Calculated properties

GGA-PBEsol run on Mg3PdCu8 (space group P-4m2) finished: density of states within about 0.4 eV of the Fermi level = 0.338 states/eV per atom
MEAM (force field) run on iron palladium (space group R-3m, No. 166) finished: elastic constant C44 = 30.83 GPa
PBE+D3(BJ) run on Ga3In3AsP5 (space group Cm, No. 8) finished: hole mass (harmonic mean over directions) = 0.133 m_e
GGA-PBE run on MoWTa(010) slab (space group Fmm2, No. 42), thickness t = 9.1 Å finished: density of states within about 0.2 eV of the Fermi level = 0.782 states/eV per atom
GGA-PBEsol run on Al2NP(11-20) slab (space group R3m, No. 160), thickness t = 8.7 Å (remark: doubtful: it includes the strain energy of another functional's geometry) finished: surface energy = 0.55 J/m²
MACE-MPA-0 (machine-learned potential) run on NbTaNa2O6 (space group Fm-3m, No. 225) finished: bulk modulus = 183 GPa
HSE06@PBE run on wurtzite AlN (space group P63mc), (10-10) surface, 5.4 Å film finished: computed band gap = 3.77 eV; vs expt.: bulk AlN (2H, P63mc): band gap = 6.2 eV (direct)
GGA-PBE run on Re6V2Zr3Hf (space group P3m1, No. 156) finished: formation energy = -0.39 eV per atom